Simulation summary

r2SCAN+rVV10 predicts that GeTeTi (space group P4/nmm, #129) (remark: metallic, and in good metals electrons carry most of the heat) has a B/G ratio of 1.27, a longitudinal sound velocity of 4.01 km s⁻¹, a transverse speed of sound of 2.48 km s⁻¹, an average speed of sound of 2.74 km s⁻¹, a Debye temperature (ΘD) of 297 K and a minimum phonon thermal conductivity of 0.66 W/m-K.